Calculations on AlBNP [P-6m2, No. 187] (+1.5% [1-100]/[11-20] shear strain) with PBE+D3(BJ) yield an average distance from each atom to its closest neighbor of 1.821 Å, a minimum first-shell coordination distance d_min of Al of 1.822 Å and a longest center-to-vertex distance in the Al coordination polyhedron of 1.827 Å.